Simulation summary

GeRhY in No. 62, (101) surface, outermost layer Y₂Ge, subsurface Rh by DFT (r2SCAN) -> tensile surface stress averaged over directions 0.9 N/m